DFT results

Task: estimate the HSE06 result for a C_O center in benitoite-type KMgP₃O₉ (Wyckoff 12l, x/a = 0.07, y/b = 0.41, z/c = 0.12).
Answer: acceptor level (0/-) above E_v 3.27 eV, acceptor level (0/-) below E_c 3.75 eV, double acceptor level (-/2-) above E_v 3.95 eV and double acceptor level (-/2-) below E_c 3.07 eV

Q: What does HSE06 give for a V_As center in trigonal CaMg₂As₂ in No. 164 (remark: further charges may be stable)?
A: The double donor level (2+/+) above E_v is 0.10 eV, the double donor level (2+/+) below E_c is 1.81 eV, the donor level (+/0) above E_v is 1.88 eV and the donor level (+/0) below E_c is 0.03 eV.

Task: estimate the r²SCAN result for a chemically disordered alloy of Fe₂.₂₅Cr₀.₇₅C in No. 62.
Answer: mean magnitude of m_s(Fe) inside atomic spheres 2.40 μB, mean magnitude of m_s(Cr) inside atomic spheres 1.15 μB and mean magnitude of m_s(C) inside atomic spheres 0.07 μB

Task: estimate the r²SCAN result for B and La on each other's sites in LaB6 in Pm-3m (charge: 0) (remark: ends as another defect, in which an exchanged atom lies far from the site that it was given).
Answer: antisite pair formation energy (nearby sites) 13.92 eV

Task: estimate the r²SCAN result for glaserite-type K₃HoV₂O₈(0001) (top layer a half layer of K, then O) (remark: 4f levels left out).
Answer: average surface stress (f_xx + f_yy)/2 (positive in tension) 0.1 N/m

Task: estimate the r²SCAN result for the Hf_Si–S_O center in alpha-quartz SiO₂ in No. 154 (remark: the host may rearrange around Hf_Si–S_O(+2); S_O(+2) may not be converged; the host may rearrange around S_O(+2)).
Answer: binding energy (Hf_Si⁰ + S_O²⁺ ⇌ (Hf_Si-S_O)²⁺, positive if bound) 1.83 eV

Task: estimate the r2SCAN+rVV10 with HSE06 band edges result for Te vacancy in BiGaTe in Cm (site 2a at 0.78 0 0.21, in the growth that favours it most).
Answer: energy of defect formation with the Fermi level at the gap centre 1.57 eV

Task: estimate the HSE06 result for Sc on Hf's site in Hf2(CN2)N2 in P-3m1.
Answer: transition level (+/-) above E_v 0.54 eV and transition level (+/-) below E_c 3.00 eV

Q: What does HSE06 give for interstitial F next to interstitial F in monoclinic ZrO2 in P21/c (remark: F_i can rearrange into a lower defect)?
A: The binding energy (Fermi energy at mid-gap, positive if bound) is -0.09 eV and the binding energy (Fermi energy at the conduction band edge, positive if bound) is -0.09 eV.

Task: estimate the r²SCAN result for tetragonal CaBi₂O₆(101) in No. 136 (top layer O, then BiO).
Answer: average surface stress (f_xx + f_yy)/2 (positive in tension) -0.9 N/m

Task: estimate the r²SCAN result for a Ga_P center in zinc-blende InP in No. 216 (remark: Ga_P(+1) can rearrange into a lower defect).
Answer: transition level (4+/+) above E_v -0.25 eV and donor level (+/0) above E_v 0.27 eV

Task: estimate the HSE06 result for Fe on Ta's site in B-Ta2O5 in C2/c (remark: further charges may be stable).
Answer: zero-phonon line energy E_ZPL for capture of a hole by the defect with charge -3 3.67 eV, Franck–Condon shift for hole capture at charge -3 0.86 eV, mean phonon energy of the q → q + 1 hole-capture transition with q = -3 92 meV, lower bound on the Huang–Rhys factor S for hole capture in charge state -3 9.4, classical barrier for nonradiative hole capture in charge state -3 2.30 eV and vertical emission energy for radiative hole capture by the -3 state 2.81 eV

Task: estimate the r²SCAN result for γ-CuMoO₄(001) (top layer O, then O, Cu, O, O, Mo, Cu, O, O, Mo, 2 O, O and O, from the bulk band edges).
Answer: E_vac − E_CBM 5.6 eV

Task: estimate the r2SCAN with HSE06 band edges result for an Agᵢ center in tetragonal Ag₄SiO₄ in No. 86.
Answer: donor level (+/0) above E_v 1.61 eV and donor level (+/0) below E_c 0.24 eV

Q: What does r2SCAN with HSE06 band edges give for a Mg_Cu center in delafossite CuRhO₂ in No. 166 (in the growth limit that most favours this defect) (remark: further charges may be stable)?
A: The energy of defect formation with the Fermi level at the gap centre is 2.34 eV.

Q: What does r2SCAN+rVV10 with HSE06 band edges give for a Cr_Mg center in orthorhombic ordered Mg₀.₂₅Cd₀.₇₅Te in No. 38?
A: The zero-phonon line energy E_ZPL for capture of a hole by the defect with charge -1 is 1.39 eV, the Franck–Condon shift for hole capture at charge -1 is 0.18 eV, the mean phonon energy of the q → q + 1 hole-capture transition with q = -1 is 15 meV, the lower bound on the Huang–Rhys factor S for hole capture in charge state -1 is 12.5, the classical barrier for nonradiative hole capture in charge state -1 is 1.98 eV and the vertical emission energy for radiative hole capture by the -1 state is 1.20 eV.